Simulation summary

Fe(H2PO2)3 (space group R-3) by r²SCAN+rVV10 => average on-site IFC (Fe) 246 N/m, average on-site IFC (H) 155 N/m, average on-site IFC (P) 876 N/m, average on-site IFC (O) 335 N/m
Ag₂Ga₂GeO₆ (space group C2/m, #12) by r²SCAN => average on-site IFC (Ag) 129 N/m, average on-site IFC (Ga) 286 N/m, average on-site IFC (Ge) 424 N/m, average on-site IFC (O) 241 N/m
ZnH₄C₄O₄ (space group C2/c, #15) by r²SCAN => average on-site IFC (Zn) 189 N/m, average on-site IFC (H) 225 N/m, average on-site IFC (C) 848 N/m, average on-site IFC (O) 431 N/m
antiperovskite Gd₃AlC by r²SCAN => average on-site IFC (Gd) 102 N/m, average on-site IFC (Al) 48 N/m, average on-site IFC (C) 110 N/m
La3AgSiSe7 (space group P63) by r²SCAN => average on-site IFC (Ag) 86 N/m, average on-site IFC (La) 94 N/m, average on-site IFC (Si) 242 N/m, average on-site IFC (Se) 107 N/m
CaMgPt (space group Pnma) by r²SCAN => average on-site IFC (Ca) 69 N/m, average on-site IFC (Mg) 79 N/m, average on-site IFC (Pt) 78 N/m
Mg2GaCr3S8 (space group R-3m) by r²SCAN => average on-site IFC (Mg) 114 N/m, average on-site IFC (Ga) 110 N/m, average on-site IFC (Cr) 192 N/m, average on-site IFC (S) 144 N/m
HfNF (space group P2₁/c, #14) by r²SCAN => average on-site IFC (Hf) 366 N/m, average on-site IFC (N) 308 N/m, average on-site IFC (F) 94 N/m
weberite Ca₂Sb₂O₇ by r²SCAN => average on-site IFC (Ca) 108 N/m, average on-site IFC (Sb) 608 N/m, average on-site IFC (O) 231 N/m
PbVO₃ (space group P4mm, #99) by r²SCAN+U => average on-site IFC (Pb) 137 N/m, average on-site IFC (V) 477 N/m, average on-site IFC (O) 188 N/m
YCo2Si2 (space group I4/mmm) by r²SCAN => average on-site IFC (Y) 135 N/m, average on-site IFC (Co) 222 N/m, average on-site IFC (Si) 211 N/m
Na₂SrP₄O₁₂ (space group P4/nbm, #125) by r²SCAN => average on-site IFC (Na) 52 N/m, average on-site IFC (Sr) 126 N/m, average on-site IFC (P) 1028 N/m, average on-site IFC (O) 382 N/m
Sr₂Cu₃O₅ (space group Cmmm, #65) by r²SCAN => average on-site IFC (Sr) 120 N/m, average on-site IFC (Cu) 227 N/m, average on-site IFC (O) 149 N/m
TiO (space group P-62m) by r²SCAN+U => average on-site IFC (Ti) 274 N/m, average on-site IFC (O) 223 N/m
SrAl₂Ge₂ (space group P-3m1, #164) by r²SCAN => average on-site IFC (Sr) 71 N/m, average on-site IFC (Al) 110 N/m, average on-site IFC (Ge) 130 N/m
Cu2ZnGeTeS3 (space group Cm) by r²SCAN => average on-site IFC (Cu) 65 N/m, average on-site IFC (Zn) 91 N/m, average on-site IFC (Ge) 200 N/m, average on-site IFC (Te) 149 N/m, average on-site IFC (S) 143 N/m
PrPS (space group Pnma) by r²SCAN => average on-site IFC (Pr) 135 N/m, average on-site IFC (P) 148 N/m, average on-site IFC (S) 111 N/m
La2ZnSe4 (space group Fd-3m) by r²SCAN+rVV10 => average on-site IFC (La) 119 N/m, average on-site IFC (Zn) 58 N/m, average on-site IFC (Se) 78 N/m
KSmP₄O₁₂ (space group C2/c, #15) by r²SCAN => average on-site IFC (K) 29 N/m, average on-site IFC (Sm) 224 N/m, average on-site IFC (P) 1035 N/m, average on-site IFC (O) 388 N/m
Fe2Sc2O7 (space group Fd-3m) by r²SCAN+U => average on-site IFC (Fe) 326 N/m, average on-site IFC (Sc) 138 N/m, average on-site IFC (O) 167 N/m
ScCr₆Ge₆ (space group Amm2, #38) by r²SCAN => average on-site IFC (Sc) 85 N/m, average on-site IFC (Cr) 157 N/m, average on-site IFC (Ge) 129 N/m
Er2MgSe4 (space group Fd-3m) by r²SCAN+rVV10 => average on-site IFC (Er) 132 N/m, average on-site IFC (Mg) 82 N/m, average on-site IFC (Se) 105 N/m
ordered Cs₀.₇₅Li₀.₂₅F (space group C2/m, #12) by r²SCAN => average on-site IFC (Cs) 39 N/m, average on-site IFC (Li) 86 N/m, average on-site IFC (F) 43 N/m
Tl₂Hg₃S₄ (space group C2/c, #15) by r²SCAN+rVV10 => average on-site IFC (Tl) 34 N/m, average on-site IFC (Hg) 106 N/m, average on-site IFC (S) 101 N/m